{"formula": "PbCd2SeTe2", "sg": "Cm", "case": "(010) surface, 9.0 Å film", "xc": "r2SCAN meta-GGA", "surface energy γ [J m⁻²]": 0.23}
{"formula": "Sc3SiSe2", "sg": "C2/c", "case": "neutral scandium vacancy (site 2 of 2), periodic cell with 36 atoms", "xc": "HSE06 hybrid DFT", "density of states within about 0.4 eV of the Fermi energy [states/eV per atom]": 0.190}
{"formula": "La3Mn2Sb3O14", "sg": "R-3m", "case": "aluminum substituting for manganese (8-fold site), 1 of 4 replaced", "xc": "DFT (PBEsol)", "remark": "doubtful: the moment doesn't fit the electron count, so bands are partly filled on this k-mesh", "total spin magnetic moment of the cell [μ_B]": 14.32, "highest spin moment of any atom [μ_B]": 4.222}
{"formula": "K3Ag3Os3I2Cl16", "sg": "P1", "case": "two widely spaced dopants", "xc": "HSEsol", "remark": "doubtful: it includes the strain energy of another functional's geometry", "pair binding energy (negative = bound) [eV]": 0.003}
{"formula": "VCo2Ge", "sg": "I4/mmm", "xc": "r2SCAN meta-GGA", "total magnetic moment per atom [μB/atom]": 0.75}
{"formula": "Al3B5N5P3", "sg": "Cm", "xc": "HSE06+D3(BJ)", "calculated energy gap [eV]": 1.55}
{"formula": "Ba3Hf2ZrO9", "sg": "P-3m1", "case": "N substituting for O (next to 1 Hf and 1 Zr), 1 in 18", "xc": "vdW-DF2", "remark": "doubtful: it includes the strain energy of another functional's geometry", "substitution energy [eV]": 5.22}
{"formula": "RhIn2", "sg": "Fm-3m", "case": "(111) surface, thickness t = 7.2 Å", "xc": "r2SCAN+SOC", "surface energy γ [J m⁻²]": 0.95}